When the adsorbed product of the step RuO4 → RuO3* + O* on bare Ru(0001) (coverage 0.99 per nm²) is calculated with r²SCAN on r²SCAN+rVV10 geometries (remark: the product may have lower forms), the work function after adsorption is 5.58 eV.